{"compound": "layer of atomic H on the N-terminated ε-TaN(10-11) surface", "system": "H coverage of 9.5 atoms/nm²", "method": "BEEF-vdW on rescaled rev-vdW-DF2 geometries", "remark": "the same calculation in rev-vdW-DF2 missed its lab check on pure metals", "mean adsorption energy per H atom (H taken from gaseous ½ H2, negative if exothermic) [eV]": -0.57}